First-principles data

| crystal | symmetry | functional | average distance from Ru to its 6 nearest neighbors [Å] | average distance from Os to its 6 nearest neighbors [Å] |
|---|---|---|---|---|
| OsRuSe4 | P2_1/c | r2SCAN | 2.488 | 2.484 |